{"formula": "orthorhombic CsCaI3", "xc": "r2SCAN+rVV10", "Ca–I nearest-neighbor distance [angstrom]": 3.10, "Cs–I nearest-neighbor distance [angstrom]": 3.83}